DFT results

Calculations on tetragonal Na2K2HCl3 (I4/mmm, tetragonal) with RPBE (remark: doubtful) yield a mh* (harmonic average over directions) of 5.234 m₀.
Calculations on a (10-10) film of KSnAs (about 7 Å thick, with Bi for the outermost As) with r²SCAN yield a vacuum work function of 3.18 eV.
Calculations on an atomically thin sheet of hexagonal WSeTe (P63mc, hexagonal) (1 layer thick) with PBE+D3(BJ) (remark: doubtful) yield an electron affinity of 3.11 eV.
With GGA-PBEsol, we obtain for the trigonal CoCuSn2 (10-10) surface (P-3m1, trigonal) (slab thickness = 13.8 Å) a vacuum work function of 4.28 eV.
With GGA-PBE, we obtain for a Cd_Al center in zinc blende aluminium nitride (site fraction 1/27) a total spin moment ms of the cell of 1 Bohr magnetons and a largest local magnetic moment (spin contribution) of 0.123 Bohr magnetons.
With GGA-PBEsol, we obtain for the Sr2PbO4-type cadmium orthostannate (010) surface (slab thickness = 10.0 Å) an electron affinity of 5.27 eV.
Calculations on the (001) surface of OsSbS (P21/c) (11.6 Å film) with GGA-PBEsol yield a surface energy σ of 1.41 J/m².
With GGA-PBEsol, we obtain for the tetragonal RhTaO4 (110) surface (I41md, tetragonal) (slab thickness = 4.7 Å) a surface energy σ of 1.27 J/m².
Calculations on tetragonal Sn3Ge (P-4m2, tetragonal) with MACE-MPA-0 (machine-learned potential) yield a ΔE_mix vs. Fd-3m Ge and Fd-3m Sn of 40.49 meV/atom.
With rVV10, we obtain for a Cl_S center (site 2 of 2) in monoclinic SnPt3S4Se4 (P2/m, monoclinic) (dopant: Cl, 12.5%) a lattice constant a of 6.549 Å, a unit-cell parameter b of 3.736 Å, a unit-cell edge length c of 10.80 Å, an average distance from the impurity site to the 3 nearest atoms of 2.659 Å and a relative change in volume per atom of 1.366 %.
With GGA-PBE, we obtain for the orthorhombic lead difluoride (001) surface (P212121, orthorhombic) (slab thickness = 16.1 Å) an electron affinity of 2.27 eV.
With r²SCAN, we obtain for the orthorhombic InGaAlAs3 (100) surface (Imm2, orthorhombic) (slab thickness = 8.2 Å) an ionization energy of 5.24 eV.